Q: What does DFT-r2SCAN give for neutral Va_Ba in Ba2Pt5Ga4 [Fmmm, no. 69] (33-site supercell)?
A: The mean outward shift of the defect site's first shell of neighbours is -0.047 Å and the largest shift of a host atom is 0.409 Å.

Q: What does DFT (LDA) give for a 2D form of Ti3Se2 [I4/mmm, no. 139] (thickness of 2 layers)?
A: The density of states within about 0.2 eV of the Fermi level is 0.486 states/eV per atom.